First-principles data

Within r²SCAN-D4/SMD//B3LYP-D4, aqueous Hf-O scission with OH⁻ as the etching species (Hf(OH)3-OHf(OH)3 cluster for HfO2) (6 further explicit waters, etchant at 1 mol/L, hydrolysis) (remark: this method missed its lab check; the metal has fewer neighbors than in many solids, so may react far more easily than its film; the metal may hold too few waters; ωB97M-V's barriers on metals are below measured ones; forms with a further bridge, which can be much lower, were left out) is found to have a free energy of activation ΔG_act (25 °C, max. rise from reactants or any prior minimum) of 46.4 kJ/mol and a lg(k/s⁻¹) per bond from Eyring theory at 25 °C and c(etchant) = 1 mol/L of 4.7.